Computed values

When Sb-for-Nb substitution in amorphous Ni60Nb40 (mean over sites) is calculated with PBEsol on r2SCAN geometries (remark: not checked against measurements; a learned potential made the glass; only 1 site gave a value; sites were chosen for an easy hop of the host's atom), the binding energy to a neighbouring Nb vacancy (positive if they attract) is 0.01 eV and the barrier to hop into a neighbouring Nb vacancy is 0.44 eV.